Ir2RhAl4 (R-3m, #166) was studied in DFT-PBEsol, where its average volume per atom equals 14.7 A^3/atom.
Within GFN1-xTB (tight binding), NiAs-type BeTe (P63/mmc) (at 20 GPa) is found to have an average volume per atom of 15.3 A^3/atom.
Within DFT-PBEsol, Fr3Na2AgSbP (R3m, #160) is found to have an average volume per atom of 34.9 A^3/atom.
ordered Ta0.5Nb0.5N (Pm, #6) (Pm order with 42% unlike pairs) was studied in SevenNet-0 (machine-learned potential), where its average volume per atom equals 11.7 A^3/atom.